crystal  space group  system  method  remark  formation energy [eV]
Ir3Zn  P-6m2  neutral Ir vacancy (next to 9 Ir and 3 Zn), 36-atom cell, Ir-rich  GGA-PBEsol  -  1.78
Ca2Zn4Ga3Si  P-4m2  neutral Ca vacancy, 30-atom cell, from the pure elements  BEEF-vdW  doubtful: it includes the strain energy of another functional's geometry  2.72
MgSc₂Ge₂  P4/mbm  neutral Ge vacancy, 30-atom supercell, elemental reference states  GGA-PBEsol  -  2.29
Sc10In3Te3  P-62m  neutral Sc-on-In antisite, 32-atom cell, from the pure elements  GGA-PBEsol  -  2.24
lead(II) squarate  I4₁/amd  neutral native O interstitial, 36-atom supercell, elemental reference states  MACE-MPA-0 (machine-learned potential)  -  1.64
SnSi3C2Ge2  Pm  neutral Si vacancy (site 5 of 6), 32-atom cell, from the pure elements  BEEF-vdW  doubtful: it includes the strain energy of another functional's geometry  2.09
ordered Mg₀.₄Cd₀.₆S₀.₆Te₀.₄  Cm  neutral Te vacancy (next to 1 Cd and 3 Mg), 30-atom supercell, elemental reference states  r²SCAN  -  3.32
Nb₆Mo₅Al  C2/m  neutral Mo vacancy (site 3 of 3), 24-atom supercell, elemental reference states  GGA-PBEsol  -  2.77
RuIr3  C2/m  neutral Ru-on-Ir antisite (site 3 of 3), 32-atom cell, Ir-rich  MACE-MPA-0 (machine-learned potential)  -  0.13
LiSr2AgO4  P4/mmm  neutral O vacancy, 32-atom cell, from the pure elements  r²SCAN  -  2.18
Ba₂MgCu₂  P4/mbm  neutral Ba vacancy, 40-atom supercell, elemental reference states  HSE  doubtful: it includes the strain energy of another functional's geometry  1.69
Ir₄Ni₅  I4/mmm  neutral Ir vacancy, Ni-rich limit, 27-atom supercell  r2SCAN+rVV10  -  2.22
RuCo₂CuAl₄  P4/mmm  neutral Ru vacancy, 32-atom supercell, elemental reference states  GGA-PBEsol  -  1.72
Ta₄Ru₅Zn  P4/mmm  neutral Ta vacancy (8-fold site), 40-atom supercell, elemental reference states  PET-MAD-S 1.6 (machine-learned potential)  -  0.70
K₂P₃  Fmmm  neutral P vacancy (4-fold site), P-rich limit, 30-atom supercell  GGA-PBEsol  -  1.13
CsMgInAs2  C2/m  neutral As vacancy (5-fold site), 30-atom cell, from the pure elements  GGA-PBEsol  -  2.28
SrPd₄Si  Pmma  neutral native Sr interstitial, 24-atom supercell, elemental reference states  r2SCAN+D3(BJ)-ATM  doubtful: it includes the strain energy of another functional's geometry  1.15
Zr₆MnIn₂  P6̄2m  neutral native Zr interstitial, 27-atom supercell, elemental reference states  LDA  doubtful: it includes the strain energy of another functional's geometry  1.99
potassium bismuth disulfide  P3̄m1  neutral Bi-on-S antisite, 36-atom supercell, elemental reference states  MACE-MPA-0+D3(BJ) (machine-learned potential)  -  2.50
YNb₂Ru₃  P4/mmm  neutral Ru-on-Nb antisite, 24-atom supercell, elemental reference states  HSE  doubtful: it includes the strain energy of another functional's geometry  2.30
SnSi₅  Cmc2₁  neutral Li in an interstitial position, Sn-rich limit, 36-atom supercell  PET-OMat-S (machine-learned potential)  -  -0.40
La2Pt4Ga3Al  P-4m2  neutral Pt vacancy (site 2 of 3), 30-atom cell, from the pure elements  SOGGA  doubtful: it includes the strain energy of another functional's geometry  1.76
YRh₄Si₂  P4₂/mnm  neutral Si vacancy, 28-atom supercell, elemental reference states  GGA-PBEsol  -  3.80
Sr₃Pt₄Ga₇  P1̄  neutral Pt vacancy (5-fold site), 28-atom supercell, elemental reference states  GGA-PBEsol  -  2.19